[N12] LuPdSi (P63/mmc): heat of formation = -0.98 eV atom⁻¹
[HSE06] AgCu2 (P63/mmc): D(E) averaged from about 0.2 eV below to about 0.2 eV above EF = 0.233 states/eV per atom
[GGA-PBEsol] LiGeN (P63mc): calculated VBM–CBM gap = 1.46 eV
[LDA] KAlSi (P-6m2), on the lattice of KGaSi: calculated VBM–CBM gap = 0.19 eV
[MACE-MPA-0 (machine-learned potential)] Bi2In2S3O3 (P1): aggregate shear-wave velocity VS = 1.841 km/s, ΘD (elastic) = 225.2 K
[r²SCAN] ordered HgS0.75Te0.25 (P-4m2), on the lattice of Cd4S3Te: average nearest-neighbour interatomic distance = 2.593 Å, mean distance d_avg of the 4 nearest atoms from the Hg site = 2.621 Å
[r²SCAN] PbSi5C6 (Pmm2): bulk modulus B0 = 201 GPa
[r²SCAN+D3(BJ)-ATM+SOC] BiTeF (P3m1), +0.8% uniaxial strain along [11-20]: average volume per atom = 25.2 A^3/atom
[LDA] Cs3NaTe (Pm-3m): calculated minimum direct energy gap = 0.511 eV
[rigid-ion Morse (force field)] rock-salt CaO (Fm-3m), +0.8% uniaxial strain along [110]: total energy per atom referenced to zero strain = 0.376 meV atom⁻¹, uniaxial stress (tension positive) = 1.107 GPa
[PET-MAD-S 1.6 (machine-learned potential)] LaAgAs (P63/mmc): average volume per atom = 24.0 A^3/atom
[r²SCAN+D3(BJ)-ATM] Ac4N2O2BrCl (C222) (remark: doubtful): hole effective mass mh* harmonically averaged over directions = 1.427 m_0
[r²SCAN+SOC] TaW2MoN4 (Amm2): average volume per atom = 10.3 A^3/atom
[GGA-PBEsol] TaV2 (Cmcm): D(E) averaged from about 0.2 eV below to about 0.2 eV above EF = 1.587 states/eV per atom
[LDA] Ca6HfSe2S6 (Fm-3m): heat of formation = -2.14 eV atom⁻¹
[PET-MAD-S 1.6 (machine-learned potential)] MgAg2SiTe4 (I-4) (remark: without LO-TO splitting): highest-frequency Γ mode without LO–TO splitting = 331 1/cm
[GGA-PBEsol] InGa3S2Se4 (Cm): average electronic part of the relative permittivity = 5.755, long-wavelength refractive index n∞ averaged over polarisation directions = 2.399
[HSE06] Ti4MgC2P (P-6m2): calculated VBM–CBM gap = 0.00 eV
[rMS-RPBEl] HfZr2CN2 (I4mm): calculated VBM–CBM gap = 0.00 eV
[r²SCAN+SOC] TiTaCSi (Pmm2), on the lattice of TiVCSi: calculated VBM–CBM gap = 0.00 eV
[GGA-PBEsol] Mg2LaPtGa (I4mm): lowest zone-centre optic mode frequency (negative when imaginary) = 72.70 1/cm, basal-plane resistivity due to electron-phonon scattering at 300 K = 20.19 μΩ cm, c-axis electron-phonon resistivity at 300 K = 32.66 μΩ cm, electron-phonon coupling constant λ = 0.468, mean free path le of conduction electrons at 300 K = 5.603 nm
[r²SCAN+D3(BJ)] LiYCl4 (C2/m), +1% uniaxial strain along [010]: average volume per atom = 25.0 A^3/atom
[PET-OMat-S+D3(BJ) (machine-learned potential)] HgZn4Se2Te3 (R3m), -1.2% uniaxial strain along [11-20]: total energy per atom referenced to zero strain = 0.633 meV atom⁻¹, uniaxial stress (tension positive) = -0.622 GPa
[HSE06+BSE] TeO2 (Pmc21): BSE refractive index at 589 nm = 2.415; vs experiment: TeO2 (P41212): refractive index = 2.27 (at 633 nm)